Compound, Symmetry, Method, Volume [Å^3/atom]
SrAgI₂Br, "C2, no. 5", WC, 34.7